Calculated properties

Formula; System; Theory; Remark; log10 of the equilibrium site occupancy (fraction of sites) by the intact molecule at 250 °C, neglecting reactions
amorphous SiO2 with 4.1 OH/nm²; "methoxo(methyl)bis(methylcyclopentadienyl)hafnium adsorbed on a full inhibitor layer of bis(dimethylamino)dimethylsilane (bound by SiMe2(NMe2)2 + H* → SiC4H12N* + C2H7N; 2.1 per nm²), 1.45 nm² cell, gas at 10 Pa"; transition-state theory on rev-vdW-DF2//r²SCAN+rVV10; "not checked against measurements; one patch of a glass that a learned potential made; the slab has a lower form; with estimated vibrations"; -7.3